Calculated properties

Nb5Si3 (P63/mcm), Co substituting for Si, 1 in 12 by r²SCAN -> unit-cell edge length a 7.542 angstrom, lattice constant c 5.240 angstrom, mean distance between the dopant and its 11 nearest neighbours 2.720 angstrom, volumetric strain based on volume per atom -0.299 %